{"formula": "tetragonal KFe2As2", "sg": "I4/mmm", "case": "+1% [100] uniaxial strain, lateral dimensions fixed", "xc": "DFT-PBEsol", "electronic density of states near the Fermi level (within about 0.2 eV) [states/eV per atom]": 0.861, "spin polarisation in the vicinity of the Fermi level [%]": -65.61, "largest single-site spin moment (m_max) [μ_B]": 0.787, "elastic strain energy [meV atom⁻¹]": 0.422, "stress along the uniaxial loading direction (positive for tension) [GPa]": 0.796}
{"formula": "TiSiP2I2", "sg": "Pm", "xc": "DFT (LDA)", "electronic density of states near the Fermi level (within about 0.2 eV) [states/eV per atom]": 0.305}
{"formula": "SrRu2PbO6", "sg": "P4/mmm", "case": "at 2 GPa", "xc": "revTPSS", "electronic density of states near the Fermi level (within about 0.2 eV) [states/eV per atom]": 1.004}
{"formula": "tetragonal VZrC2", "sg": "P4/mmm", "xc": "DFT (LDA)", "electronic density of states near the Fermi level (within about 0.2 eV) [states/eV per atom]": 0.492, "Fermi-surface average of vF [10⁵ m/s]": 3.907}